compound  symmetry  case  functional  remark  result
amorphous mixed oxide of indium, gallium and zinc in the atomic proportions 2:1:3  -  O atom (bonded to 2 In, 1 Ga and 1 Zn; to 1 In, 1 Ga and 1 Zn without the defect; 3.36 Å from the defect) at an O vacancy (charge +2; the missing O was bonded to 2 Ga and 2 Zn; nearest metals Ga at 1.9 Å, Zn at 2.4 Å, Ga at 2.4 Å, Zn at 2.5 Å and Zn at 3.6 Å)  LAK on r2SCAN geometries  such values missed their lab check; a learned potential made the glass; includes a lasting rearrangement of the glass; the sign means little, as η is near 1  ¹⁷O quadrupole coupling C_Q (eQV_zz/h) 2.84 MHz
rhombohedral AlLaO₃  R3̄c, No. 167  F_O–N_O, charge 0, atom: F with 2 Al at 1.96 to 2.08 Å and 4 La at 2.60 to 2.87 Å, part of the defect  PBEsol ΔSCF on r2SCAN geometries  such values missed their lab check, which had only other elements  F 1s BE shift referenced to the fluorine-on-oxygen defect with charge +1 -0.24 eV
2×1-reconstructed clean Ge(001)  -  reaction AsH3(g) → AsH2* + H* (dissociative adsorption; AsH2 goes to the B atom and H to the Ge atom) at the two atoms of one dimer (bare Ge and bare B), 2.56 nm² supercell  RPBE//r2SCAN+rVV10  not checked against measurements  adsorption energy prior to reaction, negative for binding -0.29 eV; E_rxn (product vs. separated reactants) -0.89 eV; energy of reaction from isolated reactants to product, at the best site identified -1.35 eV
Si-Si bond rupture of SiHF-Si under attack by HF₂⁻ (with NH₄⁺) in aqueous solution, on an edge of a ten-atom cage of silicon with H caps, as on a (100) face (cluster model)  -  3 extra explicit H2O, [preassociated etchant] = 1 M, associative mechanism  ωB97M-V/SMD//B3LYP-D4  this method missed its lab check  in vacuo electronic energy contribution to the free energy of activation at 25 °C 29.9 kJ mol⁻¹; continuum solvation correction ΔΔG_solv to the free-energy barrier at 25 °C -16.7 kJ mol⁻¹; zero-point component ΔE_ZPE of the Gibbs activation energy at 25 °C -3.9 kJ mol⁻¹; thermal enthalpy component of the free energy barrier at 25 °C 2.0 kJ mol⁻¹; entropic contribution (−TΔS‡) to the Gibbs free energy of activation at 25 °C 47.8 kJ mol⁻¹
protonolysis reaction RuF₅ + CH₃CH(CH₃)OH → Ru(CH₃CH(CH₃)O)F₄ + HF in the gas phase  -  -  ωB97X-D3(BJ)  -  activation entropy at 298 K and 1 bar from separated reactants, quartet path -178.4 J/(mol K); zero-point contribution to the activation enthalpy from separated reactants, quartet path -2.0 kJ mol⁻¹
amorphous mixed oxide of indium, gallium and zinc in the atomic proportions 3:2:1  -  Ga atom (bonded to 4 O; to 5 O without the defect; 3.92 Å from the defect) at an O vacancy with one H 6.8 Å away (charge +1; as H on metal; the missing O was bonded to 2 In, 1 Ga and 1 Zn; the metals nearest to the vacant site are Zn at 1.9 Å, In at 1.9 Å, Ga at 2.3 Å, In at 2.5 Å and In at 3.4 Å)  LAK on r2SCAN geometries  such values missed their lab check; a learned potential made the glass; includes a lasting rearrangement of the glass  NQCC C_Q for Ga-71 -10.6 MHz
α-quartz O₂Si  -  V_O–V_Si, lowest-energy configuration for each charge state  hybrid DFT (HSE06)  the supercell may bias an open shell's anisotropy; depends on the cell's size; not checked against measurements  ΔEf (q = -1, EF = E_VBM) at a hydrostatic volume change ΔV/V0 = -1.5% -66 meV; ΔEf (q = -1, EF = E_VBM) at a hydrostatic volume change ΔV/V0 = +1.5% 71 meV; formation enthalpy change of the defect in charge state -1 with uniaxial loading along [100] to -1% strain, preferred orientation, Fermi energy at the valence-band edge -65 meV; formation enthalpy change of the defect in charge state -1 with uniaxial loading along [100] to +1% strain, preferred orientation, Fermi energy at the valence-band edge -106 meV
a single Cr adatom at a close-packed step of W(110)  -  -  DFT (PBEsol)  functionals disagree on its spin  step attachment energy at the ascending step edge, relative to the terrace (negative if bound to the step) -0.511 eV
gaseous BH2(iPr)  -  name: isopropylborane  binary-encounter-Bethe (BEB) theory on G0W0 levels//ωB97X-D3(BJ)  not checked against measurements  k_ion (Maxwellian electrons, kBT = 2 eV) 1.7e-16 m³/s; k_ion (Maxwellian electrons, kBT = 3 eV) 1.8e-15 m³/s; k_ion (Maxwellian electrons, kBT = 5 eV) 1.4e-14 m³/s; k_ion (Maxwellian electrons, kBT = 10 eV) 7.8e-14 m³/s
homogeneous gas reaction in which In(CH₃)₃ and TiCl₄ swap ligands to yield In(CH₃)₂Cl and Ti(CH₃)Cl₃  -  -  ωB97X-D3(BJ)  -  d(In-C) for the reacting bond of reactant 1 2.15 Å; MBO(In–C) for the reacting bond in the first reactant 1.03; In partial charge in the first reactant (Hirshfeld scheme) 0.60 e; reacting Ti-Cl bond distance in reactant 2 2.16 Å; Mayer bond index for the Ti-Cl bond that reacts in the second reactant 1.20; q(Ti) (Hirshfeld, second reactant) 0.42 e
reaction Ni(iPr-dad)2* → Ni(CH3CH(CH3)NCHCHNC(CH3)CH3)(iPr-dad)* + H* on Al/Ni-terminated NiAl(110) precovered with 0.6 iPr-dad per nm²  -  1.64 nm² cell, iPr-dad: 1,4-diisopropyl-1,4-diazabutadiene  RPBE//rev-vdW-DF2  -  difference in gas-referenced transition-state energy between the covered and clean surfaces (covered − clean) 0.67 eV
bare Ir(111) slab  -  adsorbed product of the step MoCl5 → MoCl4* + Cl*, adsorption density 0.98 nm⁻²  r2SCAN on r2SCAN+rVV10 geometries  the product may have lower forms  Φ (with adsorbate) 5.49 eV
dimerized silicon (100)-(2×1) with one Si–H bond per dimer atom  -  reaction Si-H* + BEt3 → Si-BEt2* + C2H6 (ligand exchange on a hydrogen-ended surface), cell area 1.18 nm²  transition-state theory on rev-vdW-DF2//r2SCAN+rVV10  not checked against measurements  decadic logarithm of the unimolecular rate constant (s⁻¹) for reaction of the adsorbed complex at 100 °C 0.4; decadic logarithm of the unimolecular rate constant (s⁻¹) for reaction of the adsorbed complex at 200 °C 2.9; decadic logarithm of the unimolecular rate constant (s⁻¹) for reaction of the adsorbed complex at 300 °C 4.5; decadic logarithm of the unimolecular rate constant (s⁻¹) for reaction of the adsorbed complex at 400 °C 5.7
SiH₂Cl₂* → SiHCl₂* + H* reaction on Ru-precovered (16.5 Ru/nm²) RuSi(110) of CsCl type with Ru/Si termination  -  supercell area of 0.97 nm²  optB88-vdW//rev-vdW-DF2  the same calculation in rev-vdW-DF2 missed its lab check on clean surfaces' barriers; the surface itself rearranges; the program warned about an electronic state; no saddle was found on the path; further bonds break past the saddle  top of the proposed energy profile, with the gas-phase reactant as the zero of energy -0.69 eV
initially bare Ru(10-10), after adsorbing 8.7 I per nm²  -  reaction 1/2 I2(g) → I(surface), 0.92 nm² cell  rev-vdW-DF2//r2SCAN+rVV10  r2SCAN+rVV10 missed its lab check; its electronic state is in doubt; r2SCAN+rVV10's magnetism here may be an artefact  ΔEr averaged over coverage from 0 to this value -1.94 eV; average reaction energy from 6.5 per nm² to this coverage -0.87 eV
amorphous SiO₂ with an orthorhombic Hf₀.₅Zr₀.₅O₂(100) overlayer  -  Si atom (bonded to 3 O at 1.63 to 1.70 Å and 1 Si at 2.40 Å; 1.3 Å from the defect's centre; 0.7 Å into the amorphous SiO2 from the interface) at an O vacancy (charge 0; 1.9 Å into the amorphous SiO2 from the interface) in a stack  HSE06 ΔSCF  atoms' shifts narrowly missed their lab check; one small model of the interface; the alloy is an ordered stand-in; the frozen core made Si's shifts 12% too large in test molecules  EB(Si 2p, with defect) − EB(Si 2p, same atom without defect) -0.47 eV
baddeleyite-type HfO₂  -  Y_Hf–V_O, 3-fold Hf-coordinated O site, mean distance 2.08 Å, total magnetic moment 0 μB for q = +1 and 1 μB for q = 0, metastable configuration for q = 0  r2SCAN + one-dimensional multiphonon theory with HSE06 coupling  from an extrapolated curve; near or past the s-wave limit, so it only shows fast capture; such values missed their lab check badly, and real capture can be far faster  electron capture cross section by direct multiphonon emission at room temperature for the defect in charge state +1 5.1e-14 cm²
B₂Zr  P6/mmm, No. 191  Ti interstitial migration  DFT (r2SCAN)  not checked against measurements; a lower path may be missing  migration barrier within the (001) plane 0.92 eV; migration barrier in all three dimensions 1.09 eV
vapor-phase SiF₂ insertion into a bond of TiI₄ producing Ti(SiF₂I)I₃  -  -  r2SCAN-D4//ωB97X-D3(BJ)  the same calculation in ωB97M-V missed its lab check on transition metals' reaction enthalpies  enthalpy change of the reaction at 298 K -63.7 kJ mol⁻¹
adsorbate-free Mo(110)  -  one impact of a neutral 75 eV Ar atom, incidence: normal, impact parameters: 0.87 Å (first-layer Mo) and 0.84 Å (Mo, 2.1 Å deep), slab temperature: 0 K, depth origin: topmost host atom, positive downward  r2SCAN molecular dynamics  one trajectory, not a mean  total kinetic energy of the slab atoms after 23.5 fs 23.05 eV; total kinetic energy of the slab atoms after 41 fs 44.68 eV; total kinetic energy of the slab atoms after 99.6 fs 26.72 eV; total kinetic energy of the slab atoms after 159.3 fs 18.09 eV; total kinetic energy of the slab atoms after 197.3 fs 19.34 eV; total kinetic energy of the slab atoms after 237.6 fs 15.00 eV
SiH₃Cl* → SiH₂Cl* + H* step on a CoSi(100) slab with Co/Si termination and 0.6 iPr-dad per nm² already adsorbed  -  1.56 nm² cell, iPr-dad: 1,4-diisopropyl-1,4-diazabutadiene  rev-vdW-DF2  -  Si–H distance in the transition state, breaking bond 2.66 Å; imaginary frequency of the transition state (magnitude, rigid slab) 369 cm⁻¹; net atomic Bader charges summed over the adsorbate in the transition state -0.38 e; ΔZPE‡ (forward) -0.08 eV
Si vacancy near the pseudomorphic Si/Si₀.₇₅Ge₀.₂₅(001) interface  -  7.4 Å from interface 1 into the Si, bonded to 4 Si atoms  TASK  one site in one model; shallow levels aren't counted  stable charge state at the VBM of Si₀.₇₅Ge₀.₂₅ 0.00 e; stable charge state at the CBM of Si₀.₇₅Ge₀.₂₅ -2 e
GaInO₄Zn  R3m, No. 160  Coᵢ defect  DFT (r2SCAN)  a lower state may be missing  number of unpaired electrons (q = +2) 3; number of unpaired electrons (q = +1) 2; m_loc(Co), q = +2, PAW-sphere projection 2.57 Bohr magnetons; m_loc(Co), q = +1, PAW-sphere projection 1.94 Bohr magnetons
beta-Ga₂O₃  C2/m, No. 12  Hf_Ga–Oᵢ, charge state -1, at the Ga site coordinated by 6 O at 1.94–2.07 Å  DFT (r2SCAN)  -  Bader atomic charge at a single Ga site (distance to defect centre: 2.9 Å) 1.91 e; O Bader charge averaged over 2 atoms of the type with the lower signed value among 2 types 3.1 Å from the defect center -1.33 e; O QTAIM charge (single atom, 3.1 Å from the defect centre, higher-valued of 2 site types there) -1.27 e; Bader atomic charge at a single Ga site (distance to defect centre: 3.5 Å) 1.99 e; average Bader charge of 2 O atoms 3.6 Å from the defect center -1.31 e; Bader atomic charge at a single Ga site (distance to defect centre: 3.9 Å) 1.99 e